compound; space group; system; theory; remark; result
the gas-phase dissociation Nb(NtBu)F2 → NbF2 + NtBu; -; -; PBE0-D3(BJ)//ωB97X-D3(BJ); not checked against measurements; bond dissociation energy (BDE) at 0 K 5.03 eV
reaction Ru(chd)(CO)3* + O* → Ru(cyclo[CH2CHCHCHCHCH])(CO)3* + OH* on Ru(0001) precovered with 7.5 O per nm²; -; 1.59 nm² cell, chd: 1,3-cyclohexadiene; harmonic transition-state theory on r2SCAN+rVV10//rev-vdW-DF2; "the same calculation in rev-vdW-DF2 missed its lab check on clean surfaces' barriers; may be too fast, as any rise to the separated fragments isn't counted"; "log10(k_f/s⁻¹) at 200 °C, per site at unit coverages -0.9; log10(k_f/s⁻¹) at 300 °C, per site at unit coverages 1.7; log10(k_f/s⁻¹) at 400 °C, per site at unit coverages 3.5"
Cl/W(110) with 14.2 Cl atoms nm⁻² adsorbed on the originally clean surface; -; removal of one surface atom as WCl5(g), 0.85 nm² surface cell; rev-vdW-DF2//r2SCAN+rVV10; "not checked against measurements; a rebuilt layer, which a real surface needn't reach; an upper bound"; E_removal (easiest site found, any ligands from the surface) 1.06 eV
low-density amorphous InGaZnO4 (4.75 g/cm³); -; "In atom (bonded to 6 O; 2.83 Å from the defect) at interstitial H (charge +1; as a hydroxyl; nearest metals Zn at 2.5 Å, In at 2.6 Å, Zn at 2.6 Å, In at 2.8 Å and In at 3.0 Å)"; r2SCAN; "not checked against measurements; a learned potential made the glass; without the cell's charged background, about 0.2 eV higher per unit of positive charge; with the core hole its sign may differ"; "In 1s binding energy shift in the initial-state approximation, relative to the In mean in the pristine film 0.89 eV; defect-induced initial-state shift in the In 1s binding energy of the same atom 0.51 eV"
wurtzite-structure Al0.67Sc0.33N with 16.7% of its cation sites occupied by B; -; (0001) film, biaxial strain ε = -2%, one Al24Sc16B8N48 quasirandom cell, no domain walls; LDA; not checked against measurements; "C11 306 GPa; C12 174 GPa; C13 139 GPa; C33 232 GPa; C44 83 GPa"
a-MoO3 surface (4.1 OH nm⁻²) representing the native oxide of molybdenum; -; "reaction O-H* + HfCl4 → O-HfCl3* + HCl at a full inhibitor layer of acetic acid (bound by AcOH + OH* → C2H3O2* + H2O; 4.1 per nm²), less one molecule per cell,, 1.46 nm² supercell"; rev-vdW-DF2//r2SCAN+rVV10; "not checked against measurements; a structure isn't fully relaxed; one patch of a glass that a learned potential made; the reference layer relaxed to a lower form"; reaction energy from the separated reactants to the separated products -0.60 eV
In-doped SiGe (F-43m, 8.7×10²⁰ cm⁻³, 3.7% of Si sites substituted); -; atomically ordered alloy, neutral dopants on a regular lattice, r2SCAN cell of the dopant-free crystal, SOC off; r2SCAN; not checked against measurements; "host-core-aligned shift of the valence band maximum (VBM) with doping 0.244 eV; valence-band-edge spectral weight after doping 80 %; indium character of the valence band edge 8.5 %; CBM energy of the doped crystal relative to the pristine CBM, after alignment at the host cores 0.056 eV; spectral weight retained by the conduction band edge 97 %; CBM weight on In 1.6 %"
an O vacancy with added H near the interface of amorphous Al2O3 on amorphous InGaZnO4; -; 5.1 Å into the amorphous Al2O3 from interface 2; r2SCAN; "one site in one model; includes a wider rearrangement of the stack; a lower structure may be missing; the passivant doesn't stay bonded at the defect; its depth differs with its charge; not checked against measurements"; "E_bind (> 0 if bound) relative to interstitial H 5.2 Å into amorphous Al2O3, E_F at VBM (a-InGaZnO4) -0.10 eV; binding energy relative to interstitial H 5.2 Å into amorphous Al2O3, bound positive, midgap Fermi level of amorphous InGaZnO4 -0.10 eV; binding energy (positive if bound) relative to interstitial H 5.2 Å into the amorphous Al2O3, Fermi level at the CBM of amorphous InGaZnO4 -0.10 eV"
VF4; P21/c; -; RPBE//rev-vdW-DF2; "has imaginary modes; open d shells are described poorly without a U; only collinear orders in a small cell were searched"; "total magnetization per formula unit 0.00 μ_B; largest local moment 0.90 μ_B"
gaseous GeCl3(OEt); -; name: trichloro(ethoxy)germane; binary-encounter-Bethe (BEB) theory on Hartree-Fock orbitals with an ωB97M-V threshold; not checked against measurements; "total cross section for ionization by electron impact at 100 eV 17.3 Å²; total cross section for ionization by electron impact at 200 eV 13.8 Å²; total cross section for ionization by electron impact at 500 eV 8.06 Å²; total cross section for ionization by electron impact at 1000 eV 4.88 Å²"
CHNH* → CH* + NH* on the Si-terminated (10-11) surface of hexagonal MoSi2; -; -; harmonic transition-state theory on rev-vdW-DF2; "this method missed its lab check on barriers; the barrier may be too low, as DFT didn't follow the whole path"; "lg(k_fwd/s⁻¹) at 200 °C 2.0; lg(k_fwd/s⁻¹) at 300 °C 4.0; lg(k_fwd/s⁻¹) at 400 °C 5.5; log10(k_rev/s⁻¹) at 300 °C, per site at unit coverages 0.4"
silicon; Fd-3m, No. 227; As_Si at the (111) extrinsic stacking fault, 0 charge state, its own carrier present, heavy-doping regime; HSE06 on r2SCAN geometries (VASP); "not checked against measurements; the cell has little or no gap"; "ΔE_seg (site adjacent to the fault plane, nearest position, negative = segregation favored) 0.004 eV; minimum segregation energy among sites near the fault, negative if attractive -0.013 eV"
dissociation of SiOC(CH3)(CHC(CH3)(O))* into acac* and Si* on Mo(111); -; acac: acetylacetonate; rev-vdW-DF2; not checked against measurements; Δ_rE for separately adsorbed species -0.73 eV
the aqueous cleavage of the Si-N bond of Si(NH2)2-NH in the ring Si(NH2)2NH(SiH2NH) (a cluster model of silicon nitride) by acid hydrolysis with H3O⁺; -; 3 further explicit waters, etchant at 1 mol/L, associative path; LC-ωPBE-D3(BJ)/SMD//B3LYP-D4; this method missed its lab check; "complexation free energy at 25 °C (reactant complex minus separated reactants) -12.7 kJ mol⁻¹; Gibbs free energy of the first transition state (Si-O bond formation) relative to the separated reactants at 25 °C 3.4 kJ mol⁻¹; G(first intermediate, adduct) − G(separated reactants) at 25 °C -11.9 kJ mol⁻¹; ΔG(separated reactants → adduct Int2) at 25 °C -10.1 kJ mol⁻¹; Gibbs free energy of the third intermediate (adduct) relative to the separated reactants at 25 °C -65.6 kJ mol⁻¹; G(TS4) − G(separated reactants) at 25 °C (TS4 involving 2 H transfers) -48.9 kJ mol⁻¹"
the reaction HiPr-amd* → iPr-amd* + H* on Co(0001); -; HiPr-amd: N,N'-diisopropylacetamidine, iPr-amd: N,N'-diisopropylacetamidinate; optB88-vdW//rev-vdW-DF2; not checked against measurements; Δ_rE for separately adsorbed species -0.38 eV
clean Ir(111); -; "surface Ir atom (bonded to 9 Ir, and to Ta of the adsorbate; 0.1 Å above the adsorbate-free surface's top heavy atom) beside the adsorbed product of the step TaCl5 → TaCl4* + Cl*, 0.98 nm⁻² coverage"; RPBE ΔSCF on r2SCAN+rVV10 geometries; "its lab check passed, but had no case like this; the product may have lower forms"; "binding energy of the Ir 4f7/2 photoemission line (zero at the Fermi level, calibrated using one measured line) 60.66 eV; XPS chemical shift of Ir 4f7/2 from the substrate component -0.15 eV"
beta-Si3N4; P63/m; Al on Si's site next to interstitial H, charge -1, spin 1/2, about Cs symmetry, nucleus: Si with 4 N at 1.70 to 1.75 Å, 3.0 Å from the atom with the most spin, mean of 2 alike; HSE06; "this charge is never the stable one; the isotropic part lacks core polarization"; "isotropic part of the ²⁹Si hyperfine tensor 1.26 MHz; ²⁹Si dipolar hyperfine coupling T (A∥ = a_iso + 2T) -0.63 MHz"
gaseous (1,5-cyclooctadiene)dimethylplatinum (PtMe2(cod)); -; "C atom (bonded to H, 2 C and Pt; one of 4 alike), free molecule"; r2SCAN+rVV10; -; "interatomic distance between bonded C and H atoms 1.09 Å; min. C-C bond distance 1.39 Å; length of the longest carbon–carbon bond 1.51 Å; interatomic distance between bonded C and Pt atoms 2.23 Å"
C; Fd-3m; vacancy of C, charge -1, spin 3/2, about Td symmetry, nucleus: C with 4 C at 1.54 to 1.55 Å, 2.44 Å from the atom with the most spin, mean of 12 alike; HSE06; -; "principal ¹³C hyperfine coupling constant of smallest magnitude 9.10 MHz; principal ¹³C hyperfine coupling constant of intermediate magnitude 9.18 MHz; largest-magnitude principal component of the carbon-13 HFC tensor 13.5 MHz; core spin-polarisation contribution to the ¹³C Fermi contact term -1.27 MHz"
protonolysis reaction CoCl2(g) + HI(g) → CoClI(g) + HCl(g); -; -; collision-limit rate theory on PBE0-D3(BJ)//ωB97X-D3(BJ); "the same calculation in ωB97M-V missed its lab check on rates; no saddle was found, and the real rate may be far lower"; "log10 of the upper-bound bimolecular rate constant in cm³/(molecule·s) at 100 °C (high-pressure limit) -9.6; log10 of the upper-bound bimolecular rate constant in cm³/(molecule·s) at 200 °C (high-pressure limit) -9.5; log10 of the upper-bound bimolecular rate constant in cm³/(molecule·s) at 300 °C (high-pressure limit) -9.5; log10 of the upper-bound bimolecular rate constant in cm³/(molecule·s) at 400 °C (high-pressure limit) -9.4"
amorphous SiO2 with 4.1 Si-CH3 per nm²; -; etch step (*O)3Si(CH3) + HF(g) + HF(g) → (*O)2SiF(CH3) + *OH + HF(g) (HF breaking the Si-O back bond, with a second HF as the proton's relay), at the Si that starts bonded to O at 1.61, O at 1.64, O at 1.66 and C at 1.84 Å, whose 1.66 Å bond breaks, 1.45 nm² cell; r2SCAN+rVV10; "one patch of a glass that a learned potential made; one site of one small amorphous model"; "Si-F distance at the transition state (a bond that the reaction forms) 1.98 Å; F-H distance at the transition state (a bond that the reaction forms) 1.10 Å; O-H distance at the transition state (a bond that the reaction forms) 1.09 Å; F-H distance at the transition state (a bond that the reaction breaks, shorter of two) 1.19 Å; F-H distance at the transition state (a bond that the reaction breaks, longer of two) 1.30 Å; silicon–oxygen separation in the transition state for the bond that breaks 1.84 Å"
monoclinic hafnium oxide; P2_1/c, No. 14; Ir_i center, total spin moment of 1 μB in the +2 charge state and 0 μB in the +1 charge state; r2SCAN; "the host also self-traps holes; such values missed their lab check"; full width at half maximum of the emission band at 0 K for hole capture at charge +1 0.46 eV
ZnF2(110); -; ligand transfer F* + HCl → Cl* + HF, which hands Cl to a top Zn atom (originally bonded to 5 F), 1.65 nm² cell; rev-vdW-DF2//r2SCAN+rVV10; not checked against measurements; "reaction energy from the separated reactants to the separated products -0.10 eV; reaction energy from the separated reactants to the adsorbed products, before desorption -0.78 eV; E_des(product) 0.69 eV; energy of the separated products relative to the separated reactants, in the most stable surface configuration found -0.29 eV"
MoP; P-6m2; free-standing 0.84 nm thick (10-10) film, 6 atomic layers, unlike faces with the top one P-terminated, with 9.7 N atoms/nm² adsorbed in an ordered layer on the top face, 300 K, current along [0001]; PBEsol + non-self-consistent spin-orbit coupling on rescaled r2SCAN geometries; not checked against measurements; "Sharvin conductance per unit width 6.73 G₀/nm; ballistic conductance per unit cross-sectional area 0.624 ×10¹⁵ S/m²; bulk-normalized ballistic conductance per area 0.824; (σ/τ)/(σ/τ)_bulk at equal constant τ 0.864; ballistic conductance relative to the clean film along the same crystal direction 0.778"
ZrO2:Sm (Pca2₁, 18.8% cation-site substitution, 4.69% of O sites vacant for charge balance); -; at zero stress, single quasirandom Zr26Sm6O61 supercell without domain walls, tensor axes: 1 long axis, 3 along P (P = 0 in fluorite); PBEsol; "not checked against measurements; the polar phase is strongly distorted"; "piezoelectric charge coefficient (d33) 0.7 pm/V; piezoelectric charge coefficient (d31) 1.7 pm/V; piezoelectric charge coefficient (d32) -2.2 pm/V; piezoelectric charge coefficient (d15) 3.8 pm/V; piezoelectric charge coefficient (d24) 11.1 pm/V; effective d33,f of a film clamped by its substrate, along c 0.30 pm/V"
polar orthorhombic (Pca21) Hf0.5Zr0.5O2 with In on 18.8% of the cation sites and compensating vacancies on 4.69% of the O sites; -; stress-free, one quasi-random Hf13Zr13In6O61 cell, single domain, axis 1 the long one and 3 along the polarization as counted from fluorite; HSE06; "not checked against measurements; the polar phase is strongly distorted; a more distorted form of the stress-free polar phase is lower"; "stress-form piezoelectric constant (e33) -0.51 C/m²; stress-form piezoelectric constant (e31) -0.67 C/m²; stress-form piezoelectric constant (e32) -0.94 C/m²; stress-form piezoelectric constant (e15) -0.06 C/m²; stress-form piezoelectric constant (e24) 0.36 C/m²"
CC(CF3)O(ads) → CF3CO(ads) + C(ads) on Rh(211); -; -; RPBE//rev-vdW-DF2; -; intrinsic activation energy of the surface step, from the adsorbed reactant 1.01 eV
N2H4 + I → NH2NH + HI reaction with all species adsorbed on N/Ti-terminated TiN(100); -; -; harmonic transition-state theory on optB88-vdW//rev-vdW-DF2; the same calculation in rev-vdW-DF2 missed its lab check on barriers; log10(k_rev/s⁻¹) at 300 °C, per site at unit coverages 13.0
GaF3(s); R-3c; etch reaction GaF3(s) + NH3(g) → GaF3(NH3)(g); rev-vdW-DF2//r2SCAN+rVV10; only r2SCAN+rVV10 has a lab check's verdict; total reaction energy per atom removed 0.67 eV
isolated neutral Sr–Ru atom pair; -; spin treatment: unrestricted, state: lowest found; scalar-relativistic MP2; unlike r2SCAN's; net number of unpaired electrons at 2 Å 0.00
polar orthorhombic (Pca21) Hf0.5Zr0.5O2 with La on 6.25% of the cation sites and compensating vacancies on 1.56% of the O sites; -; (001) film at +3% biaxial strain, one quasi-random Hf15Zr15La2O63 cell, single domain, axis 1 the long one and 3 along the polarization as counted from fluorite; r2SCAN+rVV10; -; "clamped-ion piezoelectric coefficient e33 0.52 C/m²; ion-relaxation contribution to e33 -3.18 C/m²; clamped-ion elastic stiffness C33 393 GPa"
metathesis reaction ScCl3 + Al(C2H5)3 → Sc(C2H5)Cl2 + Al(C2H5)2Cl in the gas phase; -; -; collision-limit rate theory on PW6B95-D3(BJ)//ωB97X-D3(BJ); "not checked against measurements; no saddle was found, and the real rate may be far lower; the pair may be trapped as a complex"; "log10 of the upper-bound bimolecular rate constant in cm³/(molecule·s) at 100 °C (high-pressure limit) -11.6; log10 of the upper-bound bimolecular rate constant in cm³/(molecule·s) at 200 °C (high-pressure limit) -10.9; log10 of the upper-bound bimolecular rate constant in cm³/(molecule·s) at 300 °C (high-pressure limit) -10.5; log10 of the upper-bound bimolecular rate constant in cm³/(molecule·s) at 400 °C (high-pressure limit) -10.2"